Compound  Space group  Method  Remark  Result
orthorhombic NbZrHf2O8  #38  DFT (PBE)  doubtful: it includes the strain energy of another functional's geometry  ΔEf -3.19 eV/atom
orthorhombic CuCo  #59  TPSS  -  near-Fermi-level density of states (DOS, window half-width ≈ 0.2 eV) 0.856 states/eV per atom; degree of spin polarisation around EF -60.58 %; largest single-site spin moment (m_max) 1.524 μB
orthorhombic ZrSi4Ge5  #44  DFT (PBE)  -  ΔEf 0.16 eV/atom
tetragonal InPt6Sb  #123  TPSS  -  near-Fermi-level density of states (DOS, window half-width ≈ 0.2 eV) 0.371 states/eV per atom